Calculated properties

According to DFT (r2SCAN), a (100)-oriented orthorhombic Ti8CN3 surface (Cmmm, no. 65) (film thickness 10.4 Å) has a N(E) within ~0.2 eV of EF of 0.789 states/eV per atom. According to DFT (r2SCAN), a (010)-oriented monoclinic TiVO4 surface (Pc, no. 7) (film thickness 13.7 Å) has a N(E) within ~0.2 eV of EF of 0.161 states/eV per atom, a spin polarization near EF of 99.99 % and a highest spin magnetic moment among all atomic sites of 1.109 μB. According to PBE+D3(BJ), a sheet of Bi2Pd (I4/mmm) (2 layers) has a N(E) within ~0.2 eV of EF of 0.487 states/eV per atom. At the DFT (r2SCAN) level, a nanosheet of trigonal hafnium ditelluride (HfTe2) (P-3m1, no. 164) (1 monolayer) shows a N(E) within ~0.2 eV of EF of 0.231 states/eV per atom. According to RPBE, Heusler Ni2MnSn (Fm-3m, no. 225) has a N(E) within ~0.2 eV of EF of 0.603 states/eV per atom, an average electron speed at the Fermi level of 4.723 10⁵ m/s, a spin polarization near EF of -25.46 % and a highest spin magnetic moment among all atomic sites of 3.507 μB. At the optB88-vdW level, a (100)-oriented T′-phase lanthanum cuprate surface (film thickness 7.9 Å) (remark: doubtful) shows a N(E) within ~0.2 eV of EF of 0.365 states/eV per atom. At the DFT (PBEsol) level, a (101)-oriented tetragonal SrCo2As2 surface (I4/mmm, no. 139) (film thickness 3.7 Å) shows a N(E) within ~0.2 eV of EF of 0.842 states/eV per atom, a spin polarization near EF of -62.50 % and a highest spin magnetic moment among all atomic sites of 0.827 μB. According to DFT (PBEsol), a (0001)-oriented film of Ga13C2 (thickness ≈ 12 Å, Sn substituted for the outermost Ga) has a N(E) within ~0.2 eV of EF of 0.477 states/eV per atom. According to DFT (PBE), ZrTa4C5 (C2/m) has a N(E) within ~0.2 eV of EF of 0.279 states/eV per atom. At the vdW-DF-C09 level, a nanosheet of rhombohedral ZnSiCS (R3m, no. 160) (1 monolayer) shows a N(E) within ~0.2 eV of EF of 0.252 states/eV per atom. At the DFT (LDA) level, the (11-20) surface of FePd (R-3m) (5.4 Å film) shows a N(E) within ~0.2 eV of EF of 0.895 states/eV per atom, a spin polarization near EF of -69.23 % and a highest spin magnetic moment among all atomic sites of 3.054 μB. According to PW91, the (010) surface of WMo (Cmmm) (13.5 Å film) (remark: doubtful) has a N(E) within ~0.2 eV of EF of 0.715 states/eV per atom. At the DFT (PBEsol) level, a (110) film of YAuPb (about 10 Å thick, with Hg for the outermost Au) shows a N(E) within ~0.2 eV of EF of 0.667 states/eV per atom. At the DFT (LDA) level, a (100)-oriented tetragonal WMoN surface (I-4m2, no. 119) (film thickness 8.5 Å) shows a N(E) within ~0.2 eV of EF of 0.524 states/eV per atom. According to DFT (PBE), the (100) surface of rutile VO2 (P42/mnm) (6.8 Å film) has a N(E) within ~0.2 eV of EF of 0.387 states/eV per atom, a spin polarization near EF of 96.95 % and a highest spin magnetic moment among all atomic sites of 1.441 μB. According to DFT (PBEsol), a (001)-oriented orthorhombic TiMo2 surface (Fmmm, no. 69) (film thickness 6.6 Å) has a N(E) within ~0.2 eV of EF of 1.165 states/eV per atom.